According to LDA, Sr-Zr co-doped wurtzite GaN with 25% Sr and 25% Zr on the cation sites (stress-free, single Ga24Sr12Zr12N48 special quasirandom structure, collective polarization reversal through the hexagonal-BN-like intermediate) (remark: not checked against measurements) has a barrier height for polarization switching of 176.5 meV per formula unit, a ΔE between final and initial polarization states, E_final − E_initial, with dopants kept on their original sites of -2.3 meV per formula unit and a Ps = ΔP/2 along the c axis of 99.0 μC/cm². At the LDA level, Pca2₁ ZrO2 with 6.25% Nb on cation sites and 3.12% N on anion sites (fully relaxed, one Zr30Nb2O62N2 SQS, uniform shift-across (SA) switching path through Pbcm, O passing through the cation planes) (remark: not checked against measurements) shows a barrier height for polarization switching of 130.0 meV per formula unit, a ΔE between final and initial polarization states, E_final − E_initial, with dopants kept on their original sites of 5.5 meV per formula unit and a Ps = ΔP/2 along the c axis of 65.9 μC/cm². At the LDA level, wurtzite GaN with As on 2.08% of the anion sites (stress-free, Ga48N47As cell, uniform polarization reversal through the layered hexagonal structure) (remark: not checked against measurements) shows a barrier height for polarization switching of 488.3 meV per formula unit, a ΔE between final and initial polarization states, E_final − E_initial, with dopants kept on their original sites of 0.0 meV per formula unit and a Ps = ΔP/2 along the c axis of 135.1 μC/cm². At the HSE06 on r²SCAN+rVV10 geometries level, wurtzite Al0.75Sc0.25N with zirconium substituted on 6.25% of cation sites and a compensating cation-vacancy concentration of 2.08% of cation sites (Al32Sc12Zr3N48 SQS (one configuration), (0001) film strained biaxially by +1%, homogeneous +P to -P or reverse switching through the layered hexagonal structure) (remark: not checked against measurements) shows a barrier height for polarization switching of 147.8 meV per formula unit. At the r2SCAN level, the polar orthorhombic Pca21 phase of HfO2 codoped with nitrogen on 1.56% and hydrogen on 1.56% of the anion sites (polarization flipped uniformly in a stress-free Hf32O62NH cell, Pbcm route with oxygen moving to the other side of the cation planes) (remark: not checked against measurements) shows a barrier height for polarization switching of 174.2 meV per formula unit, a ΔE between final and initial polarization states, E_final − E_initial, with dopants kept on their original sites of 5.2 meV per formula unit and a Ps = ΔP/2 along the c axis of 68.6 μC/cm². At the LDA level, cation-codoped polar orthorhombic Hf0.5Zr0.5O2 containing Zn (3.12% of cation sites) and W (3.12% of cation sites) (0 GPa, one Hf15Zr15ZnWO64 quasirandom supercell, spatially uniform +P to −P switching, tetragonal pathway) (remark: not checked against measurements; the tetragonal structure is no minimum here, so the path may pass by others) shows a barrier height for polarization switching of 50.0 meV per formula unit, a ΔE between final and initial polarization states, E_final − E_initial, with dopants kept on their original sites of 0.2 meV per formula unit and a Ps = ΔP/2 along the c axis of 56.1 μC/cm². At the LDA level, wurtzite-type AlN with iron substituted on 4.17% of the cation sites (zero stress, single Al46Fe2N48 SQS, lowest-energy unconstrained switching path found, 48 f.u. reversed) (remark: not checked against measurements) shows a barrier height for polarization switching of 94.2 meV per formula unit. At the PBEsol level, polar o-Hf0.75Zr0.25O2 with 6.25% of the cations replaced by Si (zero stress, single Hf23Zr7Si2O64 SQS, lowest-energy unconstrained switching path found, 32 f.u. reversed) (remark: not checked against measurements; the path passes a structure below both polar states) shows a barrier height for polarization switching of 9.2 meV per formula unit.